DFT results

## NH₄NaS (R3̄m, No. 166)
r2SCAN+rVV10 results
distance to the next valence band: 0.00 eV

## Cs₂CeBr₂Cl₄ (I4/mmm, No. 139)
r2SCAN+rVV10 results
distance to the next valence band: 0.00 eV

## CsRh(SeO₄)₂ (P3̄, No. 147)
r2SCAN results
distance to the next valence band: 0.29 eV

## RbAgAu₂S₂ (rubidium silver gold sulfide) (C2/m, No. 12)
r2SCAN+rVV10 results
distance to the next valence band: 0.53 eV

## ordered Mg₀.₅Hg₀.₅Se (I4̄2d, No. 122)
r2SCAN+rVV10 results
distance to the next valence band: 0.00 eV

## LiZnRhF₆ (lithium zinc rhodium fluoride) (P4₂nm, No. 102)
r2SCAN results
distance to the next valence band: 0.00 eV

## ordered Sr₂MgW₀.₂Mo₀.₈O₆ (P1̄, No. 2)
r2SCAN results
distance to the next valence band: 0.00 eV

## RbNa₃WO₅ (rubidium sodium tungsten oxide) (C2/m, No. 12)
r2SCAN results
distance to the next valence band: 0.01 eV

## ordered LiCdSb₀.₅P₀.₅ (R3m, No. 160)
r2SCAN results
distance to the next valence band: 0.00 eV

## Li₈PoO₆ (R3̄, No. 148)
r2SCAN results
distance to the next valence band: 1.36 eV

## Zn₃CrN₄ (zinc chromium nitride) (Pmn2₁, No. 31)
r2SCAN results
distance to the next valence band: 0.63 eV

## AgGaS₂ (silver gallium sulfide) (Pna2₁, No. 33)
r2SCAN results
distance to the next valence band: 0.03 eV

## C₁₃H₉FN₄O₄ (P1̄, No. 2)
r2SCAN+rVV10 results
distance to the next valence band: 0.06 eV

## C₁₂H₂₀N₄O₁₂P₄ (P1̄, No. 2)
r2SCAN+rVV10 results
distance to the next valence band: 0.00 eV

## Sr₂TbPaP₄ (strontium terbium protactinium phosphide) (P2/m, No. 10)
r2SCAN+rVV10 results
distance to the next valence band: 0.08 eV

## GaAlTe₃ (gallium aluminum telluride) (Cc, No. 9)
r2SCAN+rVV10 results
distance to the next valence band: 0.12 eV

## B20 RuGe (P213)
r2SCAN results
distance to the next valence band: 0.14 eV

## Tl₃LaY₂Se₆ (thallium lanthanum yttrium selenide) (C2/m, No. 12)
r2SCAN+rVV10 results
distance to the next valence band: 1.01 eV

## BaO₆H₄ (P1, No. 1)
r2SCAN results
distance to the next valence band: 0.05 eV

## PrPmV₂O₈ (praseodymium promethium vanadium oxide) (I4̄m2, No. 119)
r2SCAN results
distance to the next valence band: 0.00 eV

## Rb2Sc4O7 (P-31m)
r2SCAN results
distance to the next valence band: 0.00 eV

## Na₄ThS₄ (sodium thorium sulfide) (C2/m, No. 12)
r2SCAN+rVV10 results
distance to the next valence band: 0.00 eV

## C₁₀H₁₄O₅ (P1̄, No. 2)
r2SCAN+rVV10 results
distance to the next valence band: 0.49 eV

## CdAlBO4 (I-4)
r2SCAN results
distance to the next valence band: 0.09 eV